First-principles data

| Formula | System | Theory | Remark | ⁶⁷Zn quadrupole coupling C_Q (eQV_zz/h) [MHz] |
|---|---|---|---|---|
| amorphous Ga-Zn oxide (Ga:Zn = 1:5) | Zn atom (bonded to 5 O at 1.99 to 2.14 Å), defect-free, quenched sample 5 | r2SCAN with semicore states | such values missed their lab check; a learned potential made the glass | 20.4 |